electron-induced loss of a singly charged fluorine cation from gas-phase CoF(OH) leaving neutral Co(OH) and 2 free electrons | B2GP-PLYP-D3(BJ)//ωB97X-D3(BJ) (remark: not checked against measurements; an electronic state is unsure) | thermodynamic threshold (T = 0 K): 22.90 eV
an isolated pair of neutral Sn and Au atoms, lowest electronic state found, spin-unrestricted | scalar-relativistic Hartree-Fock (remark: unlike r2SCAN's) | net number of unpaired spins at a separation of 0.6 Å: 3 | net number of unpaired spins at a separation of 1.5 Å: 3 | net number of unpaired spins at a separation of 1.6 Å: 3
MeSO3H adsorbed on Mo(110), with half a layer of O in threefold hollows (2×1), coverage 0.89 per nm², intact | r2SCAN+rVV10 (remark: at best metastable, as a reacted form is lower in r2SCAN+rVV10) | closest bonding distance of adsorbate O to surface Mo: 2.23 Å | shortest H-bond length, O-H···O, measured from the adsorbate's H to the acceptor O: 1.48 Å | largest adsorption-induced change in O-H bond length: 0.073 Å | largest adsorption-induced change in S-O bond length: -0.069 Å
single titanium atom on free-standing graphene with a divacancy whose 4 rim atoms alternate N, O, N, ... | r2SCAN+rVV10 (remark: not checked against measurements; leaving the opening costs more) | out-of-plane migration barrier through the layer from the landing site: 0.45 eV
Nb (space group Im-3m), in tension along [100], other stresses relaxed | r2SCAN (remark: past the first instability in r2SCAN) | lowest vibrational frequency of a small supercell strained 7.5% in tension (rigid translations removed, imaginary shown as negative): 1.57 THz | lowest vibrational frequency of a small supercell strained 10% in tension (rigid translations removed, imaginary shown as negative): 0.98 THz | lowest vibrational frequency of a small supercell strained 17.5% in tension (rigid translations removed, imaginary shown as negative): -1.68 THz
a regular Al-O bond near the interface of amorphous Al2O3 on amorphous InGaZnO4, 0.3 Å into the amorphous InGaZnO4 from interface 1, total charge 0, reaction: among the atoms of Al-O + HF, a step that breaks In-O, In-O, In-O, In-O, In-O, O-Al and O-H and forms In-F, In-O, In-O, In-O, In-O, O-Al and O-H | RPBE (remark: one path at one site in one model; a more direct path may be much lower; may include a change elsewhere in the stack; not checked against measurements) | ΔE_TS vs. neutral site + HF(g): 1.70 eV
Pd2Si (space group P-62m), H migration by the interstitial mechanism, no tunneling, in the fastest direction, within the (001) plane, under 1 bar of H2, as if the solution stayed dilute and no compound formed | PBEsol + harmonic transition-state theory on rescaled r2SCAN geometries and vibrations (remark: not checked against measurements) | common logarithm of the permeability coefficient in atoms per metre per second at 100 °C: 10.3 | common logarithm of the permeability coefficient in atoms per metre per second at 400 °C: 14.1 | common logarithm of the permeability coefficient in atoms per metre per second at 800 °C: 16.0
hydroxylated α-cristobalite SiO2(101) (4.9 OH/nm², single silanols), etch step (*O)SiF3 + H2S(g) → *OH + SiF3(SH)(g) (H2S breaking the last Si-O back bond; once the site has reacted with 2 HF), 1.63 nm² cell | rev-vdW-DF2//r2SCAN+rVV10 (remark: not checked against measurements) | reactant adsorption energy (negative if bound): -0.48 eV | ΔE (separated reactants → separated products): 0.70 eV | ΔE_r for the most favorable site identified (isolated reactants → isolated products): 0.63 eV | reaction energy before product desorption (relative to isolated reactants): 0.21 eV | desorption energy of the gas-phase product: 0.50 eV
CH3N(CH2)CH2CN(CH3)CH3* dissociation to CH3N(CH)CH2CN(CH3)CH3* + H* at the (0001) surface of cobalt | RPBE//rev-vdW-DF2 | activation energy from the adsorbed reactant: 0.36 eV
amorphous In-Zn oxide (In:Zn = 1:1), 12 O atoms (those within 4 Å of the defect) at an O vacancy holding one H (charge +1; as H on metal; the missing O was bonded to 3 In and 1 Zn; nearest metals Zn at 2.0 Å, In at 2.2 Å, In at 2.2 Å, In at 2.7 Å and Zn at 3.3 Å) | r2SCAN (remark: not checked against measurements; a learned potential made the glass; without the cell's charged background, about 0.2 eV higher per unit of positive charge) | average initial-state O 1s core-level binding energy shift relative to the same atoms in the defect-free structure: 0.14 eV
cubic Sc2O3, (H_i–H_i) defect complex, in its lowest form at each charge | r2SCAN (remark: not checked against measurements) | relaxation volume in charge state 0: 4.3 Å^3 | biaxial strain coefficient of the defect formation energy ((001) plane, tensile positive), lowest value over all orientations, charge state 0: -61 meV/% | maximum dE_f/dε over defect orientations for biaxial tensile strain in the (001) plane, charge state 0: -40 meV/% | strain sensitivity of the defect formation energy under [110] uniaxial tensile stress, signed minimum over orientations (q = 0): -33 meV/% | maximum ∂E_form/∂ε over orientations, uniaxial tension along [110] with lateral relaxation, charge state 0: 2 meV/%
reaction Pt(MeCp)(CH3)2* → Pt(MeCp)(CH3)* + CH3* on Pt(111) | r2SCAN+rVV10//rev-vdW-DF2 (remark: this method puts whole depositions too far uphill) | reaction energy E_rxn, non-interacting separate adsorbates: -0.35 eV
*CH2CC(O)CHCCC + *O → *CHCC(O)CHCCC + *OH on Ir(211) | rev-vdW-DF2 (remark: this method missed its lab check; a much lower path may exist) | activation barrier with respect to the separately adsorbed reactants: 2.17 eV
cubic Y2O3, point defect As_i, in the lowest form on its migration path | PBEsol (remark: a rival form or path lies close; not checked against measurements) | V_rel (q = -1, E_F = VBM): 24.6 Å^3 | trace of the relaxation volume tensor for q = -1, E_F at the CBM: 20.5 Å^3
In/Ta co-substituted anatase TiO2 with 4 In and 4 Ta on the Ti sublattice per 8 f.u., lowest arrangement found, stress-free, space group P2/c, the ideal anatase cell's axes a ≤ b, single domain at 0 K and fixed strain | r2SCAN+rVV10 with PBEsol's Born charges and ε∞ (remark: this method missed its lab check) | lowest eigenvalue of ε(0): 10.6 | middle eigenvalue of ε_static: 11.9 | maximum static dielectric eigenvalue ε_max: 13.3
a Si vacancy near the interface of SiO2 on Si(001) (model 3), 8.8 Å into the Si from interface 2, at a site bonded to 4 Si | HSE06 (remark: one site in one model; one charge is only metastable; this method missed its lab check) | +2/+1 trap level above the silicon valence band edge: -0.19 eV | E_CBM(Si) − ε(+2/+1): 1.32 eV | thermodynamic transition level ε(+2/+1) relative to the valence band maximum of amorphous SiO2: 3.97 eV | E_C − E_t (+2/+1, a-SiO2): 3.50 eV